Calculated properties

Calculations on Sr2Mg2Sb3 (space group #12) (at 300 K) with r2SCAN+rVV10 yield a frequency at 50% cumulative lattice thermal conductivity for 100 nm grains of 51 cm^-1 and a frequency at 90% cumulative lattice thermal conductivity for 100 nm grains of 97 cm^-1.